Simulation summary

Q: What does HSE06 ΔSCF on r²SCAN+rVV10 geometries give for an N atom (in C4H12N, which has no bond to the surface; bonded to 2 H and 2 C; donating 2 H bonds to O) of reacted HNEt2 (turned into C4H12N (with H from the slab, with no bond to the surface)) on α-quartz SiO2(0001) with 9.7 geminal silanols per nm² (coverage 0.70 per nm²) (remark: its lab check passed, but had no case like this; other products may be lower)?
A: The N 1s binding energy (referenced to the vacuum level of the adsorbate-free surface, calibrated to one measured line) is 406.79 eV.